First-principles data

interstitial F at the coincidence interface of tetragonal MoSi2(110) with two sheets of graphene, area per solute 0.71 nm², commensurate at 4:13 surface cells, twist angle of 13.9°, in-plane strains of 2.1% and 1.8% in the graphene
functional: r2SCAN+rVV10
remark: not checked against measurements; an idealized interface, with no sites tried inside the graphene
free-surface segregation energy (interstitial, bulk MoSi₂ reference, solute on the MoSi₂ fracture face, negative = binding): -6.20 eV